Compound; System; Method; Remark; Result
aqueous Ge–N bond cleavage by HF and H3O⁺ in the Ge(OH)3-NH2 cluster model of an oxidized germanium nitride surface; reactants plus 3 explicit H2O, preformed etchant complex conc. 1 M, associative mechanism; LC-ωPBE-D3(BJ)/SMD//B3LYP-D4; "this method missed its lab check; the change with temperature is unreliable"; log10 k (Eyring, per bond, k in s⁻¹, 80 °C, 1 M preassociated etchant) 4.3
the aqueous cleavage of the Si-N bond of Si(NH2)2F-NHSiH3 (a cluster model of silicon nitride) by water; 1 further explicit water, in pure water, associative path; ωB97M-V/C-PCM//B3LYP-D4; "this method missed its lab check; the change with temperature is unreliable; ωB97M-V's Si-N barriers are far below those from measured etch rates"; "log10(k_Eyring/s⁻¹) per bond at 80 °C in pure water 0.6; log10(k_Eyring/s⁻¹) per bond at 160 °C in pure water 1.3"
Si–Si bond breaking by HF attack on Si(SiH3)(OH)F-SiH3 in water (cluster model for Si); 1 M etchant, 3 more waters treated explicitly, associative channel; LC-ωPBE-D3(BJ)/SMD//B3LYP-D4; "this method missed its lab check; the change with temperature is unreliable"; common logarithm of the transition-state theory (TST) rate per bond per second in 1 molar etchant at 80 °C -2.0
Si-Si oxidation step for Si in HCl/H2O2/H2O solution (cluster model: Si(SiH3)F2-SiH3); stepwise oxidation by 1 molar preassociated etchant with 3 added explicit waters; ωB97M-V/C-PCM//B3LYP-D4; "this method missed its lab check; the change with temperature is unreliable"; log10 k (Eyring, per bond, k in s⁻¹, 80 °C, 1 M preassociated etchant) -1.6
aqueous oxidation of the Si-Si bond of Si(SiH3)(PH2)(OH)-SiH3 (a cluster model of silicon with phosphorus) by HO2⁻; stepwise oxidative pathway, 1 M etchant, 3 added explicit waters; ωB97M-V/C-PCM//B3LYP-D4; "this method missed its lab check; the change with temperature is unreliable"; common logarithm of the transition-state theory (TST) rate per bond per second in 1 molar etchant at 80 °C 7.9
cleavage by aqueous HF of the Ti–N bond in a Ti(OH)3-NH2 cluster modeling the oxidized surface of titanium nitride; 3 additional explicit waters, etchant concentration 1 mol/L, via initial coordination of the entering group to the metal; ωB97M-V/C-PCM//B3LYP-D4; "this method missed its lab check; the change with temperature is unreliable; the metal has fewer neighbors than in many solids, so may react far more easily than its film; the metal may hold too few waters; ωB97M-V's barriers on metals are below measured ones"; common logarithm of the transition-state theory (TST) rate per bond per second in 1 molar etchant at 80 °C 8.6
the aqueous cleavage of the Si-O bond of Si(OH)3-OSiH3 (a cluster model of SiO2) by HF2⁻; 3 further explicit waters, etchant at 1 mol/L, associative path; LC-ωPBE-D3(BJ)/SMD//B3LYP-D4; "this method missed its lab check; the change with temperature is unreliable"; common logarithm of the transition-state theory (TST) rate per bond per second in 1 molar etchant at 80 °C 3.6
the aqueous cleavage of the Si-Si bond of Si(BH3⁻)(SiH3)(OH)-SiH3 (a cluster model of silicon with boron) by water; 3 further explicit waters, in pure water, direct path with no adduct; r²SCAN-D4/SMD//B3LYP-D4; "this method missed its lab check; the change with temperature is unreliable"; "log10(k_Eyring/s⁻¹) per bond at 80 °C in pure water -5.2; log10(k_Eyring/s⁻¹) per bond at 160 °C in pure water -3.4"
Si–N bond cleavage by F⁻ in the silicon nitride cluster model SiF3-NHSiH3 in aqueous solution; 1 M etchant, 3 more waters treated explicitly, associative channel; PBE0-D3(BJ)/SMD//B3LYP-D4; "this method missed its lab check; the change with temperature is unreliable; ωB97M-V's Si-N barriers are far below those from measured etch rates"; common logarithm of the transition-state theory (TST) rate per bond per second in 1 molar etchant at 80 °C 5.8
aqueous cleavage of the Si-O bond of SiF-O at a corner of the cage Si4O6, whose other corners bear H (a cluster model of SiO2) by HF; 1 M etchant, 3 more waters treated explicitly, associative channel; r²SCAN-D4/SMD//B3LYP-D4; "this method missed its lab check; the change with temperature is unreliable"; common logarithm of the transition-state theory (TST) rate per bond per second in 1 molar etchant at 80 °C 6.3
the aqueous cleavage of the Si-O bond of Si(SiH3)3-OH (a cluster model of silicon) by HF with H3O⁺; 3 further explicit waters, etchant at 1 mol/L, its parts already together, direct path with no adduct; ωB97M-V/C-PCM//B3LYP-D4; "this method missed its lab check; the change with temperature is unreliable"; log10 k (Eyring, per bond, k in s⁻¹, 80 °C, 1 M preassociated etchant) 4.2
the aqueous oxidation of the Si-Si bond of SiH2(OH)-Si(SiH3)(GeH3)2 (a cluster model of SiGe) by HO2⁻; 3 further explicit waters, etchant at 1 mol/L, multistep oxidation; r²SCAN-D4/SMD//B3LYP-D4; "this method missed its lab check; the change with temperature is unreliable"; common logarithm of the transition-state theory (TST) rate per bond per second in 1 molar etchant at 80 °C 7.9
wet-etch step in which HF in water breaks the Si-O bond of the SiO2 cluster model Si(OSiH3)2Cl-OSiH3; 1 M etchant, 3 more waters treated explicitly, associative channel; PBE0-D3(BJ)/SMD//B3LYP-D4; "this method missed its lab check; the change with temperature is unreliable"; common logarithm of the transition-state theory (TST) rate per bond per second in 1 molar etchant at 80 °C 2.3
Si–C bond cleavage in the SiC or SiCO cluster model Si(OH)3-CH2SiH3 by NH2O⁻ in aqueous solution; 1 M etchant, 3 more waters treated explicitly, associative channel; PBE0-D3(BJ)/SMD//B3LYP-D4; "this method missed its lab check; the change with temperature is unreliable; B3LYP-D4 and ωB97M-V disagree, so the saddle may be misplaced"; common logarithm of the transition-state theory (TST) rate per bond per second in 1 molar etchant at 80 °C -7.0
the aqueous cleavage of the Si-O bond of Si(CH3)2(OH)-OSiH3 (a cluster model of a low-k organosilicate) by HF; 3 further explicit waters, etchant at 1 mol/L, associative path; DLPNO-CCSD(T)/CBS//B3LYP-D4 plus ωB97M-V/SMD solvation; "this method missed its lab check; the change with temperature is unreliable"; common logarithm of the transition-state theory (TST) rate per bond per second in 1 molar etchant at 80 °C -2.4
cleavage of the Si–H bond in the Si(GeH3)(OH)2–H cluster model of SiGe by HF2⁻ in aqueous solution; 1 M etchant, 3 more waters treated explicitly, associative channel; ωB97M-V/C-PCM//B3LYP-D4; "this method missed its lab check; the change with temperature is unreliable"; common logarithm of the transition-state theory (TST) rate per bond per second in 1 molar etchant at 80 °C 3.3